Simulation summary

| crystal | case | functional | remark | result |
|---|---|---|---|---|
| substitutional C on an O site with added H near the amorphous Al₂O₃/amorphous InGaZn₄O₇ interface | within non-crystalline InGaZn₄O₇, 6.6 Å from interface no. 1 | HISS | one site in one model; the passivant doesn't stay bonded at the defect; includes a wider rearrangement of the stack; an unsure charge correction; its depth differs with its charge; the same calculation in HSE06 missed its lab check | (+7/+5) charge transition level above the VBM of amorphous InGaZn₄O₇ 2.35 eV |
| N_O defect near the interface between amorphous HfO₂ and the amorphous InGaZn₄O₇ beneath it | z = 2.8 Å into a-HfO₂ (z = 0 at interface 2), bonding neighbors: 3 Hf, 1 Zn | r2SCAN | one site in one model; a metastable level in HSE06; includes a wider rearrangement of the stack; not converged with the cell's size; the same calculation in HSE06 missed its lab check | (+5/+4) charge transition level above the VBM of amorphous InGaZn₄O₇ 1.09 eV; (+4/+3) charge transition level above the VBM of amorphous InGaZn₄O₇ 1.08 eV |